Calculated properties

PbSnTeSe (Pmm2), -1.5% uniaxial strain along [100], other dimensions held
functional: MS-B86bl
energy relative to the unstrained cell: 1.624 meV/atom
uniaxial stress, positive in tension: -1.013 GPa

Mg3Cu2Zn2P4 (P-3m1, trigonal), -1.6% uniaxial strain along [11-20]
functional: PET-MAD-S 1.6 (machine-learned potential)
energy relative to the unstrained cell: 1.645 meV/atom
uniaxial stress, positive in tension: -2.058 GPa

BaGe7P12 (R-3), +2% biaxial strain in the (0001) plane, other dimensions held
functional: DFT (r2SCAN)
energy relative to the unstrained cell: 6.914 meV/atom
mean in-plane stress, positive in tension: 2.546 GPa

MgHg2S3 (Cc, monoclinic), +1.2% uniaxial strain along [010]
functional: DFT (PBEsol)
energy relative to the unstrained cell: 0.498 meV/atom
uniaxial stress, positive in tension: 0.564 GPa

V4Co5Sb5 (I-4, tetragonal), -1% biaxial strain in the (100) plane
functional: DFT (r2SCAN)
energy relative to the unstrained cell: 2.967 meV/atom
mean in-plane stress, positive in tension: -2.837 GPa

Mg2HfPb (P4/mmm, tetragonal), +2.25% shear strain between [100] and [001]
functional: PET-OMAD-S (machine-learned potential)
energy relative to the unstrained cell: 1.426 meV/atom
shear stress: 0.950 GPa

fergusonite gadolinium niobate, +3% biaxial strain in the (001) plane
functional: SevenNet-0 (machine-learned potential)
remark: doubtful
energy relative to the unstrained cell: 6.432 meV/atom
mean in-plane stress, positive in tension: 1.841 GPa

BaNa2GeSSe3 (Cm), -1% biaxial strain in the (001) plane
functional: SevenNet-0 (machine-learned potential)
energy relative to the unstrained cell: 0.709 meV/atom
mean in-plane stress, positive in tension: -0.407 GPa

CuNbO3 (P21/c, monoclinic), -1% biaxial strain in the (001) plane
functional: MACE-MPA-0+D3(BJ) (machine-learned potential)
energy relative to the unstrained cell: 1.646 meV/atom
mean in-plane stress, positive in tension: -2.321 GPa

InN (indium(III) nitride), +2.25% biaxial strain in the (0001) plane
functional: DFT (PBEsol)
energy relative to the unstrained cell: 11.36 meV/atom
mean in-plane stress, positive in tension: 5.221 GPa

K2CdSiTe4 (I-42m), +1% biaxial strain in the (110) plane
functional: DFT (PBEsol)
energy relative to the unstrained cell: 0.865 meV/atom
mean in-plane stress, positive in tension: 0.427 GPa

Hf3TiCr2Si4 (Amm2, orthorhombic), +2% uniaxial strain along [100], other dimensions held
functional: PET-MAD-S 1.6 (machine-learned potential)
energy relative to the unstrained cell: 4.051 meV/atom
uniaxial stress, positive in tension: 4.237 GPa

In5Ga3As5Sb3 (R3m, rhombohedral), +2.4% biaxial strain in the (0001) plane
functional: DFT (PBEsol)
energy relative to the unstrained cell: 9.935 meV/atom
mean in-plane stress, positive in tension: 2.283 GPa

InSb (Pmna), +3% uniaxial strain along [001], other dimensions held
functional: hybrid DFT (HSE06)
remark: doubtful
energy relative to the unstrained cell: 8.352 meV/atom

MgCd3Se3Te (Pmm2, orthorhombic), +1% biaxial strain in the (001) plane
functional: DFT (r2SCAN)
energy relative to the unstrained cell: 1.482 meV/atom
mean in-plane stress, positive in tension: 1.151 GPa

Al4SiC4 (P63mc, hexagonal), +2% uniaxial strain along [0001], other dimensions held
functional: SevenNet-l3i5 (machine-learned potential)
energy relative to the unstrained cell: 4.718 meV/atom
uniaxial stress, positive in tension: 6.539 GPa

CaPdPO6 (P312, trigonal), -1.2% biaxial strain in the (0001) plane
functional: PET-OMat-S (machine-learned potential)
energy relative to the unstrained cell: 3.473 meV/atom
mean in-plane stress, positive in tension: -3.956 GPa

LiBa4Bi3O12 (Im-3m), +2% uniaxial strain along [111]
functional: DFT (PBEsol)
energy relative to the unstrained cell: 2.405 meV/atom
uniaxial stress, positive in tension: 2.569 GPa

ZnSnSCl2 (Cmcm, orthorhombic), -0.8% uniaxial strain along [001]
functional: r²SCAN+rVV10
energy relative to the unstrained cell: 0.300 meV/atom
uniaxial stress, positive in tension: -0.294 GPa

SnPb7Se4Te4 (Pm, monoclinic), -2.4% biaxial strain in the (010) plane
functional: rev-vdW-DF2
energy relative to the unstrained cell: 10.45 meV/atom
mean in-plane stress, positive in tension: -2.280 GPa

Ga4AlAs3Sb2 (Imm2), -0.75% biaxial strain in the (100) plane
functional: DFT (PBEsol)
energy relative to the unstrained cell: 1.263 meV/atom
mean in-plane stress, positive in tension: -1.003 GPa

Bi8Te3 (R-3m, rhombohedral), -1% biaxial strain in the (0001) plane
functional: MACE-MPA-0 (machine-learned potential)
energy relative to the unstrained cell: 0.949 meV/atom
mean in-plane stress, positive in tension: -0.424 GPa

RuCo6Ag3 (P3m1, trigonal), +2.4% uniaxial strain along [1-100]
functional: hybrid DFT (HSE06)
remark: doubtful
energy relative to the unstrained cell: 2.823 meV/atom
uniaxial stress, positive in tension: 2.749 GPa

Hf5Ga3 (P63/mcm, hexagonal), +0.8% biaxial strain in the (0001) plane
functional: SevenNet-0 (machine-learned potential)
energy relative to the unstrained cell: 1.129 meV/atom
mean in-plane stress, positive in tension: 1.055 GPa